DFT-r2SCAN gives Zn3Ga2Se6 [R3] (+2% uniaxial strain along [0001]) a volume of 24 Å³ per atom.
DFT-r2SCAN predicts that Sr4Au4As3P [Imm2] (remark: doubtful: it includes the strain energy of another functional's geometry) has a formation energy of -1.0 eV per atom.
PET-MAD-S 1.6 (machine-learned potential) predicts that Rh2Ni2Mg3In [Fmmm] (+3% biaxial strain in the (100) plane, other dimensions held) (remark: without LO-TO splitting) has a highest zone-center phonon frequency of 292 cm⁻¹.
r²SCAN+SOC predicts that C4 Mo2 Nb1 V1 [Cmmm] has a calculated band gap of 0.0 eV.